| compound | system | method | remark | ¹¹⁵In NQCC (C_Q) [MHz] |
|---|---|---|---|---|
| amorphous InGaZnO4 of low density (4.75 g/cm³) | In atom (bonded to 4 O and 1 H; to 5 O without the defect; 1.97 Å from the defect) at an O vacancy holding one H (charge +1; as H on metal; the missing O was bonded to 2 In and 1 Ga; nearest metals Ga at 1.7 Å, In at 2.0 Å, In at 2.4 Å, Ga at 3.3 Å and Zn at 3.8 Å) | LAK on r²SCAN geometries | such values missed their lab check, which had only other elements; a learned potential made the glass | -93 |